Within hybrid DFT (HSE06), Ge on Ga's site next to N on O's site in beta-Ga2O3 (C2/m) (charge +1, spin 1/2, on the Ga site with 4 O at a mean 1.84 Å and the O site with 3 Ga at a mean 1.87 Å, about C1 symmetry, nucleus: Ga with 5 O at 1.94 to 2.09 Å and 1 N at 2.01 Å, 2.01 Å from the atom with the most spin) is found to have an e²qQ/h for ⁶⁹Ga of 15.2 MHz, a nuclear quadrupole coupling asymmetry η of 0.55, a net spin within the atom's Voronoi cell of -0.005 electrons, a net s-electron spin within the atom's projector augmented-wave sphere of -0.005 electrons, a p contribution to the site's PAW-sphere spin magnetisation of -0.007 electrons and a d-projected spin magnetization within the atom's PAW sphere of 0.002 electrons.

Within r2SCAN on HSE06 geometries, the complex formed by a Mn substitutional on Ga and a Ga vacancy in wurtzite GaN (charge 0, spin 5/2, about Cs symmetry, nucleus: Ga with 4 N at 1.92 to 1.95 Å, 5.54 Å from the atom with the most spin, mean of 2 alike) (remark: may be spin-contaminated) is found to have an e²qQ/h for ⁶⁹Ga of 10.9 MHz and a net spin within the atom's Voronoi cell of -0.007 electrons.